Calculated properties

compound  space group  theory  adsorption energy ΔE_H calculated with the BEEF-vdW functional [eV]
Ti3Hf2C4(0 0 1)  C2/m, monoclinic  BEEF-vdW, on RPBE's structures  -1.19